| compound | symmetry | system | functional | upper cut-off frequency enclosing 50% of the integrated spectral thermal conductivity κ(ω) for 100 nm grains [1/cm] | upper cut-off frequency enclosing 90% of the integrated spectral thermal conductivity κ(ω) for 100 nm grains [1/cm] |
|---|---|---|---|---|---|
| Er$_3$O$_2$F$_5$ | Pnma | for T = 300 K | r2SCAN | 65 | 185 |